crystal & case & functional & remark & result \\
\hline
gas-phase dissociation MoCpMe(CO)3 → MoMe(CO)3 + Cp & - & B2GP-PLYP-D3(BJ)//ωB97X-D3(BJ) & not checked against measurements & energy required to break the bond at T = 0 K 4.48 eV \\
antipolar orthorhombic Pbca Hf$_{0.5}$Zr$_{0.5}$O$_{2}$ with a beryllium cation fraction of 9.38% and a compensating oxygen-vacancy concentration of 4.69% of O sites & stress-free, one quasi-random Zr15Hf14Be3O61 cell & DFT (r2SCAN) & not checked against measurements & short lattice constant of the pseudocubic cell 5.059 Å; b$_{pc}$ (a$_{pc}$ ≤ b$_{pc}$ ≤ c$_{pc}$) 5.082 Å; longest pseudocubic axis 5.210 Å \\
am-InGaZnO$_{4}$ with a surface OH concentration of 6.9 per nm² & Ga atom (in CH4GaO; bonded to C and O, and to 2 O of the surface) of the adsorbed product of the step O-GaMe2* + H2O → O-GaMe(OH)* + CH4 (earlier: GaMe3 binds at O-H and loses Me as CH4), coverage 0.86 per nm² & r2SCAN on r2SCAN+rVV10 geometries & one small patch, and a learned potential made the glass; the surface is metastable, as it has a lower form; the product may have lower forms & ground-state Bader charge of Ga 1.67 e; final-state Bader charge of Ga, including the core-hole charge 2.01 e; adsorbate's uptake of Bader electrons in response to core ionisation (overstates the charge transfer) 0.36 \\
bare NiAl(110) & reaction MoO2Cl2 → MoO2Cl* + Cl*, 0.92 nm² cell, gas at 10 Pa & transition-state theory on r2SCAN+rVV10 & this method missed its lab check on sticking probabilities; a higher saddle may lie on the way; a structure isn't fully relaxed & Arrhenius E$_{a}$ of the reaction from the adsorbed state at 250 °C 0.15 eV; base-10 logarithm of the Arrhenius A factor for reaction from the adsorbed precursor state in s⁻¹ at 250 °C 13.0; log10 of the first-order rate constant for reaction of the adsorbed species, in s⁻¹, at 250 °C 11.6; lg(r$_{f}$ / s⁻¹) per site, reverse reaction excluded, T = 250 °C 4.2 \\